* EuSO4·H2O in P1: r²SCAN theoretical density 4.14 g/cm³, ΔE vs. competing phases 30 meV per atom, cohesive energy Ec 4.56 eV per atom
* BCoMo in #62: PBE theoretical density 8.96 g/cm³, ΔE vs. competing phases -31 meV per atom, cohesive energy Ec 6.31 eV per atom, Fermi-level density of states 0.31 per eV per atom